{"formula": "TmAgPo2", "sg": "#113", "case": "Vac_{Po} center", "xc": "r2SCAN+rVV10, against HSE06's band edges", "remark": "4f levels left out", "distance of the deepest defect level from a band edge [eV]": 0.21, "donor ionization energy [eV]": 0.76, "acceptor charge transition level referenced to the VBM [eV]": 0.89}